Computed values

a-InGaZnO4, In atom (with a share of the trapped electrons; neighbours O at 2.06, 2.33, 2.33 and 2.45 Å; nearest metal Zn at 2.68 Å; 4.58 Å from the defect) at interstitial H (charge -1; as a hydroxyl; nearest metals Zn at 2.1 Å, Ga at 2.4 Å, In at 2.5 Å, Zn at 2.6 Å and Zn at 2.7 Å) / HSE06 on r²SCAN geometries (remark: such values missed their lab check, which had only other elements; a learned potential made the glass; metals trap two of the electrons, and in HSE06 such forms are almost never as stable as charge +1; includes a lasting rearrangement of the glass) / QCC C_Q for In-115 -384 MHz / EFG asymmetry parameter η 0.41